Simulation summary

[r2SCAN] Na3Cu2SbO6 (space group C2/m): nearest-neighbour Sb–O distance = 1.98 Å, nearest-neighbour Cu–O distance = 2.00 Å, nearest-neighbour Na–O distance = 2.32 Å
[r²SCAN+rVV10] molybdenum ditelluride (space group Pmn21): density of states at the Fermi level = 0.22 per eV per atom
[r2SCAN] manganese gallium nitride Mn2GaN (space group C2/m): size of the Ga NMR quadrupolar coupling C_Q = 46.8 MHz, highest NQR transition frequency for Ga = 23.5 MHz, V_zz(N) = -0.56 ×10²¹ V/m², asymmetry parameter η of the N EFG tensor = 0.90, size of the N NMR quadrupolar coupling C_Q = 0.279 MHz, highest NQR transition frequency for N = 0.272 MHz
[r2SCAN] Cu2AgAu (space group Fm-3m): density of states at the Fermi level = 0.28 per eV per atom
[r2SCAN] Ca5B3N6 (space group Im-3m): imaginary part of the interband dielectric function at 3 eV = 0.91, imaginary part of the interband dielectric function at 5 eV = 4.7
[r²SCAN+rVV10] rubidium magnesium cadmium antimonide RbMg2Cd2Sb3 (space group P-4m2): electron mass m* in the basal (ab) plane = 0.18 mₑ, conduction-band effective mass along c = 7.1 mₑ
[r2SCAN] Ca-Pt-Al compound CaPt2Al5 (space group Immm): platinum 5d occupation number per atom = 9.1, centroid of the occupied Pt 5d PDOS (E_F = 0) = -4.40 eV, aluminum 3p occupation number per atom = 2.3, centroid of the occupied Al 3p PDOS (E_F = 0) = -3.66 eV
[r2SCAN] K3HS2O8 (space group C2/c): oxygen 2p occupation number per atom = 4.9, DOS-weighted average of E − E_VBM over occupied O 2p states = -2.57 eV
[r2SCAN] barium zirconium oxide Ba2Zr6O13 (space group C2/m): second-order elastic constant C46 = 6.6 GPa
[r²SCAN+rVV10] cesium plutonium bromide Cs2PuBr4 (space group I4/mmm): nearest-neighbour Pu–Br distance = 2.90 Å, nearest-neighbour Cs–Br distance = 3.53 Å
[r2SCAN] Nb3Mn2Al3 (space group Immm): compression modulus = 122 GPa
[r2SCAN] Sr-Rh-Al compound Sr2Rh2Al3 (space group C2/m): plasma frequency = 3.37 eV, v_F,rms = 4.89 ×10⁵ m/s, product of resistivity and mean free path = 22.4 ×10⁻¹⁶ Ω m², smallest principal plasma frequency = 2.51 eV, plasma frequency along the direction where it is highest = 4.19 eV, ρλ along the most favorable axis = 16.3 ×10⁻¹⁶ Ω m²
[r2SCAN] Hf-Zr-Pd compound HfZr2Pd (space group P4/mmm): unscreened intraband plasma energy = 3.99 eV, smallest principal Drude plasma energy ħω_p = 3.70 eV, first (lowest) plasmon energy = 13.79 eV, −ε_1/ε_2 at 633 nm = 0.38, solar absorptance at zero transmittance = 37 %, daylight transmission at 10 nm thickness = 21 %
[r²SCAN+rVV10] potassium thallium arsenide KTlAs2 (space group Pm): shortest As–As distance = 2.49 Å, nearest-neighbour Tl–As distance = 2.91 Å, nearest-neighbour K–As distance = 3.34 Å
[r²SCAN shifted to the HSE06 gap] BaVOF5 (space group Pbcm): RI (long-wavelength limit) = 1.66, ε_∞ = 2.75, index of refraction at 589 nm = 1.68, long-wavelength birefringence = 0.070, birefringence at 589 nm = 0.077, V-number = 39
[r2SCAN] YZr4N6 (space group Cmcm): second-order elastic constant C11 = 466 GPa, second-order elastic constant C12 = 124 GPa, second-order elastic constant C13 = 118 GPa, second-order elastic constant C22 = 430 GPa, second-order elastic constant C23 = 136 GPa, second-order elastic constant C33 = 320 GPa